Calculated properties

Within MS2, Pb2FeTaO6 (Pmm2) (remark: not the ground state) is found to have a net magnetic moment of 0.49 μB per atom. Within GGA-PBEsol, HfZr2CrC4 (P-1, no. 2) (C2/m ordering) is found to have a net magnetic moment of 0.18 μB per atom. Co3Cu5 (P4/mmm, no. 123) was studied in LDA, where its net magnetic moment equals 0.58 μB per atom. NaTbO2 (I41/amd, no. 141) was studied in LDA, where its net magnetic moment equals 1.50 μB per atom. Within MVS, Mn4PtPdNi2 (Cmmm, no. 65) (at 10 GPa) is found to have a net magnetic moment of 2.08 μB per atom. Within PBEsol+SOC, Zr2Mn6B (Fm-3m, no. 225) (parallel spin alignment) is found to have a net magnetic moment of 1.20 μB per atom. Within MVS, IrMn7 (Fm-3m) (+1% uniaxial strain along [001]) (remark: doubtful: the cells may be in different spin or electronic states, so their differences needn't come from the stated change) is found to have a net magnetic moment of 1.69 μB per atom. TaNbCo4Al2 (P4/mmm, no. 123) was studied in PBEsol+SOC, where its net magnetic moment equals 0.49 μB per atom. Within OFR2, TaOsAgO6 (P312) (-1% biaxial strain in the (0001) plane) is found to have a net magnetic moment of 0.22 μB per atom. FeCo8 (I4/mmm, no. 139) (-2% strain applied along the [100] axis) was studied in GGA-PBEsol, where its net magnetic moment equals 1.70 μB per atom. UPtIn (P-62m, no. 189) was studied in GGA-PBEsol, where its net magnetic moment equals 0.72 μB per atom. As measured, it has a saturation moment per atom of 0.0833 μB (Fe2P type, polycrystal, 4.2 K, spontaneous moment). Within HSE06, Fe7Sn (I4/mmm) is found to have a net magnetic moment of 2.50 μB per atom. Within HSEsol, FeNi2Ga (P4/mmm) is found to have a net magnetic moment of 0.99 μB per atom. Experimentally, FeNi2Ga (orthorhombic martensite) has a saturation moment per atom of 0.792 μB (5 K). Ba3FeSn2O9 (P-3m1, no. 164) (at 10 GPa) was studied in MS2, where its net magnetic moment equals 0.27 μB per atom. URh2Ge2 (Fmmm, no. 69) was studied in HSE06, where its net magnetic moment equals 0.00 μB per atom. NbW4CrN6 (P-6m2, no. 187) (antiferromagnetic order between adjacent (10-10) planes) was studied in GGA-PBEsol, where its net magnetic moment equals 0.00 μB per atom. Within HSEsol, LuCr2AlO6 (R3) is found to have a net magnetic moment of 0.60 μB per atom. Within SCAN+rVV10, Fe3Se4 (P63/m) (on the lattice of Ti3Se4) is found to have a net magnetic moment of 1.22 μB per atom. Measurements on unstrained Fe3Se4 (ordered NiAs type, C2/m) find a saturation moment per atom of 0.0986 μB. Within rVV10, TiZrVTe6 (Cm, no. 8) (under biaxial strain of +0.8% in the (001) plane) is found to have a net magnetic moment of 0.18 μB per atom. BaFeRhO6 (P312, no. 149) (at 4.5 GPa) was studied in r²SCAN-L (remark: doubtful), where its net magnetic moment equals 0.11 μB per atom. Co3Ni2 (R-3m, no. 166) was studied in GGA-PBEsol, where its net magnetic moment equals 1.21 μB per atom. In the lab, Co0.6Ni0.4 (alloy, Fm-3m) shows a saturation moment per atom of 1.33 μB. VAu2Ag6 (C2/m, no. 12) was studied in r²SCAN (remark: not the ground state), where its net magnetic moment equals 0.34 μB per atom. HfTa2TiO8 (P2/m, no. 10) (at 2.5 GPa) was studied in r²SCAN, where its net magnetic moment equals 0.16 μB per atom. FeCu12In3 (P4/mmm, no. 123) (+4.5% strain applied along the [100] axis) was studied in r²SCAN, where its net magnetic moment equals 0.18 μB per atom. Within BEEF-vdW, Ti2FeIr2CuGa2 (P-4m2, no. 115) (under biaxial strain of -0.5% in the (001) plane) is found to have a net magnetic moment of 0.15 μB per atom. tetragonal Sr3Ru2O7 (under biaxial strain of -2.4% in the (001) plane) was studied in r²SCAN, where its net magnetic moment equals 0.33 μB per atom. Within rVV10, MgMn2Cl6 (C2/m, no. 12) (remark: not the ground state) is found to have a net magnetic moment of 1.11 μB per atom. Within HSE06, LaFeO3 (Imma, no. 74) (under biaxial strain of +1.6% in the (001) plane) is found to have a net magnetic moment of 1.00 μB per atom. Experimentally, unstrained LaFeO3 (orthorhombic perovskite, Pnma) has a saturation moment per atom of 0.0088 μB (single crystal, in a saturating field, weak ferromagnetic moment of canted antiferromagnet). Within GGA-PBEsol, Cu2CrSiSe4 (Pmn21, no. 31) (+3.6% (100) biaxial strain, out-of-plane dimension fixed) is found to have a net magnetic moment of 0.50 μB per atom. Within AM05, CaNiF5 (Immm, no. 71) is found to have a net magnetic moment of 0.00 μB per atom. Within mBEEF, RuTi2O6 (P312) (+1.5% biaxial strain in the (0001) plane) is found to have a net magnetic moment of 0.22 μB per atom. AuPdCo6In4 (P3m1, no. 156) was studied in vdW-DF2, where its net magnetic moment equals 0.58 μB per atom.